Calculated properties

compound	symmetry	case	functional	remark	result
monoclinic Ga$_{2}$O$_{3}$	-	Sn–vacancy defect pair (Sn$_{\mathrm{Ga}}$–Va$_{\mathrm{O}}$), Ga site: 4-fold O coordination, mean distance 1.84 Å, O site: 3-fold Ga coordination, mean distance 1.91 Å, net moment 1 μB (q = +2) and 0 μB (q = +1), metastable geometry for q = +2	r2SCAN	one charge is never the lowest (negative U); the pair isn't bound at some charges; such barriers missed their lab check, and real ones can be far lower	classical capture barrier from the configuration-coordinate curves (electron capture at charge +2) 0.85 eV; Marcus capture barrier (electron capture at charge +2) 1.00 eV
SiCl$_{2}$(ads) → SiCl(ads) + Cl(ads) on Mo$_{3}$Si(110) (Si termination, N precoverage 14.8 nm⁻²)	-	1.35 nm² surface supercell	harmonic transition-state theory on rev-vdW-DF2	this method missed its lab check on clean surfaces' barriers; the surface itself rearranges; the layer has a lower arrangement that the search missed; may include a further rebuilding of the surface	log10 of the forward rate constant in s⁻¹ (200 °C) 5.5; log10 of the forward rate constant in s⁻¹ (300 °C) 6.7; log10 of the forward rate constant in s⁻¹ (400 °C) 7.6
bare NiSi(010), in the setting Pnma, whose b is the shortest axis	-	surface Ni atom (bonded to 4 Si, and to N of the adsorbate; 0.7 Å above the adsorbate-free surface's top heavy atom) beside intact adsorbed Ta(NtBu)(NEt2)3, coverage 0.44 per nm²	RPBE ΔSCF on r2SCAN+rVV10 geometries	its lab check passed, but had no case like this; the thin slab distorts; the surface is metastable, as it has a lower form; its calibration, in a metal, may not carry over	core-level Ni 2p3/2 binding energy (from the Fermi level, calibrated to one measured line) 853.00 eV
Si	Fd$\bar{3}$m	interstitial Ca at the perfect screw dislocation, Burgers vector 1/2⟨110⟩, line along ⟨110⟩, core structure: glide set, reconstructed with a double period, one defect per 15.4 Å of line	r2SCAN	this method missed its lab check	binding energy to the dislocation (positive if they attract, Fermi level at mid-gap, charge +1 at the core and +2 in the bulk) 2.28 eV; binding energy to the dislocation (positive if they attract, charge +2) 2.09 eV; binding energy to the dislocation (positive if they attract, charge +1) 2.46 eV
pristine Mo(110)	-	band of the antisymmetric deformation of CH3 bonded to three Mo (the higher in wavenumber of 2 such; one mode per cell) at the reacting site before the step Me* → CH2* + H* (earlier: Me is adsorbed alone), 1.1 nm² supercell	PBEsol	such values missed their lab check in r2SCAN+rVV10	harmonic wavenumber 1251 cm-1
amorphous Ta$_{2}$O$_{5}$ sandwiched between TiN(001) electrodes with 5.2 additional O atoms/nm²	-	N atom (bonded to 4 Ti at 2.08 to 2.17 Å and 1 Al at 2.09 Å; bonded to the added Al; in the electrode's outer plane) at Al on Ti's site (0.3 Å outside the electrode's outer plane) in a stack	r2SCAN	one small model of the interface	Bader charge of N (ground state) -1.79 e
gaseous RhCp(thf)	-	name: (cyclopentadienyl)(tetrahydrofuran)rhodium	G0W0@ωB97X-D3(BJ)//ωB97X-D3(BJ)	not checked against measurements	binding energy of occupied level 7 (counted from the highest, with levels of like energy grouped) 8.5 eV; binding energy of occupied level 8 (counted from the highest, with levels of like energy grouped) 9.5 eV; binding energy of occupied level 9 (counted from the highest, with levels of like energy grouped) 9.7 eV; binding energy of occupied level 10 (counted from the highest, with levels of like energy grouped) 11.2 eV; binding energy of occupied level 11 (counted from the highest, with levels of like energy grouped) 12.4 eV; binding energy of occupied level 12 (counted from the highest, with levels of like energy grouped) 12.5 eV
a free-standing (011) film of 6 cation layers cut from polar orthorhombic (Pca21) ZrO2	-	polar axis c, with 3 H2O taken up on each face and 1 × (H⁺ taken off on the positive face and H⁺ added on the negative face) per 38 Å² cell	r2SCAN+rVV10	not checked against measurements; the bare film is only metastable	energy change from the bare film (per cell, taking up H2O, negative if favorable) -10.021 eV